Calculated properties

Within GAM, the (001) facet of orthorhombic VMo2 intermetallic (Cmcm) (13.0-Å-thick slab) is found to have a DOS within ~0.2 eV of E_F of 0.810 states/eV per atom.